Computed values

HSE gives the (110) surface of Ba2SeTe [P4/mmm] (13.5 Å film) an E_vac − E_VBM of 4.84 eV.
HSEsol gives the (110) cubic Fr2Se surface [Fm-3m] (11.9 Å film) an E_vac − E_VBM of 3.49 eV.
HSE gives the (100) orthorhombic HgZnTe2 surface [Pmn2_1] (4.4 Å film) an E_vac − E_VBM of 5.68 eV.
HSE gives the (11-20) hexagonal RbK2Bi surface [P-6m2] (12.4 Å film) an E_vac − E_VBM of 2.63 eV.